DFT results

Calculations on the band of the O-H stretch of hydrogen-bonded OH bonded to Ge (the higher in wavenumber of 2 such; one mode per cell) at the reacting site before the step Ge-O-H* + Hf(NMe2)4 → Ge-O-Hf(NMe2)3* + HNMe2 (earlier: GeCl4 binds at O-H and loses Cl as HCl, then H2O replaces the grafted group's Cl with OH, releasing HCl (three times)) on α-cristobalite SiO2(101) with 4.9 single silanols per nm² (1.6 nm² cell) with r²SCAN+rVV10 (remark: such values missed their lab check in r2SCAN+rVV10) yield a vibrational frequency in the harmonic approximation of 3511 cm⁻¹ and a vibrational wavenumber in the harmonic approximation with hydrogen exchanged for deuterium of 2559 cm⁻¹.